First-principles data

- Ru (P63/mmc), C_i–P_Ru defect pair, 96-site supercell: r²SCAN (remark: not checked against measurements; the interaction reaches far, so further shells and periodic images may matter; only an order of magnitude, with no vibrational entropy) log₁₀ K_pair at 100 °C (dilute-limit equilibrium ratio of pair concentration to the product of isolated-solute concentrations, all per host atom) 6.1, log₁₀ K_pair at 400 °C (dilute-limit equilibrium ratio of pair concentration to the product of isolated-solute concentrations, all per host atom) 3.7
- Cu (Fm-3m), substitutional Zr-Cl pair (both on Cu sites), 108-site supercell: PBEsol on rescaled r2SCAN geometries (remark: not checked against measurements; only an order of magnitude, with no vibrational entropy) log₁₀ K_pair at 100 °C (dilute-limit equilibrium ratio of pair concentration to the product of isolated-solute concentrations, all per host atom) 5.6, log₁₀ K_pair at 400 °C (dilute-limit equilibrium ratio of pair concentration to the product of isolated-solute concentrations, all per host atom) 3.6
- Mo (Im-3m), substitutional-interstitial Mn-H pair (Mn on the Mo site), 108-site supercell: RPBE on rescaled r2SCAN geometries (remark: not checked against measurements; the functionals find different magnetic states; only an order of magnitude, with no vibrational entropy) log₁₀ K_pair at 100 °C (dilute-limit equilibrium ratio of pair concentration to the product of isolated-solute concentrations, all per host atom) 4.2, log₁₀ K_pair at 400 °C (dilute-limit equilibrium ratio of pair concentration to the product of isolated-solute concentrations, all per host atom) 2.6
- Ir (Fm-3m), Cu_Ir–O_Ir pair (with O off-center), 108-site supercell: PBEsol on rescaled r2SCAN geometries (remark: not checked against measurements; may include binding to the vacancy beside O; only an order of magnitude, with no vibrational entropy) log₁₀ K_pair at 100 °C (dilute-limit equilibrium ratio of pair concentration to the product of isolated-solute concentrations, all per host atom) 3.5, log₁₀ K_pair at 400 °C (dilute-limit equilibrium ratio of pair concentration to the product of isolated-solute concentrations, all per host atom) 2.3
- Ni1 Si1 (Pnma), carbon-oxygen complex with each atom occupying its own nickel vacancy in an off-centre position, MnP type structure, 96-site supercell: PBEsol on rescaled r2SCAN geometries (remark: not checked against measurements; may include binding to the vacancies beside the guests; the two sharing one site, which wasn't tried, may be lower; the interaction reaches far, so further shells and periodic images may matter; only an order of magnitude, with no vibrational entropy) log₁₀ K_pair at 100 °C (dilute-limit equilibrium ratio of pair concentration to the product of isolated-solute concentrations, all per host atom) 17.4, log₁₀ K_pair at 400 °C (dilute-limit equilibrium ratio of pair concentration to the product of isolated-solute concentrations, all per host atom) 9.8